Computed values

Compound  Symmetry  Method  Remark  ΔE_mix vs. P6/mmm LaAg3Al2 and P6/mmm LaPt3Al2 [meV atom⁻¹]
LaAgPt2Al2  Cccm  r²SCAN-L  doubtful: the cell and its end members may not have kept one structure  21.15